Task: estimate the DFT (PBEsol) result for the (100) surface plane of ZnTe (zinc telluride) in #136 (14.8 Å thick layer).
Answer: ionization potential 5.3 eV
In the lab, ZnTe (F-43m) shows an ionisation energy of 5.79 eV.